## Ni2Si in #62, bound B–vacancy pair, with the vacancy on the Si site,
r2SCAN results
remark: not checked against measurements
common logarithm of the vacancy content per matrix atom that puts half of the B in B–vacancy complexes at 100 °C: -40.9
common logarithm of the vacancy content per matrix atom that puts half of the B in B–vacancy complexes at 400 °C: -23.0
common logarithm of the vacancy content per matrix atom that puts half of the B in B–vacancy complexes at 800 °C: -14.7

## HfC in Fm-3m, B trapped at a vacancy of C
RPBE on rescaled r²SCAN geometries results
remark: not checked against measurements
common logarithm of the vacancy content per matrix atom that puts half of the B in B–vacancy complexes at 100 °C: -35.8
common logarithm of the vacancy content per matrix atom that puts half of the B in B–vacancy complexes at 400 °C: -19.6
common logarithm of the vacancy content per matrix atom that puts half of the B in B–vacancy complexes at 800 °C: -12.2